Computed values

At the transition-state theory on ωB97M-V//r2SCAN+rVV10 level, the reaction Mo(CO)6 → Mo(CO)5* + CO on a-SiO2 with 4.1 F/nm² (1.45 nm² supercell, gas pressure 10 Pa) (remark: r2SCAN+rVV10 missed its lab check on sticking probabilities; one patch of a glass that a learned potential made; the saddle may be that of another motion; the slab has a lower form) shows an Ea(from adsorbed state, 250 °C) in the Arrhenius rate law of 1.46 eV, a log10[k(250 °C)/s⁻¹] for the adsorbed precursor state reacting of 0.4, a log10 of the reverse rate constant in s⁻¹ at 250 °C of 10.8 and a log10 of the reactive uptake coefficient at 250 °C of -11.4.

According to transition-state theory on HSE06-D3(BJ)//r2SCAN+rVV10, the reaction C2H2N3* + H2 → triazole + H* at a full inhibitor layer of 1,2,4-triazole (bound by triazole + NH2* → C2H2N3* + NH3; 3.4 per nm²) on a-Si3N4 with 4.3 NH2/nm² and 4.3 NH/nm² (1.16 nm² supercell, gas pressure 10 Pa) (remark: r2SCAN+rVV10 missed its lab check on layers' densities and losses; its edge-sharing tetrahedra may be unusually reactive; one patch of a glass that a learned potential made; the slab has a lower form) has an Ea(from adsorbed state, 250 °C) in the Arrhenius rate law of 3.10 eV, a log10[k(250 °C)/s⁻¹] for the adsorbed precursor state reacting of -16.8 and a log10 of the reactive uptake coefficient at 250 °C of -30.1.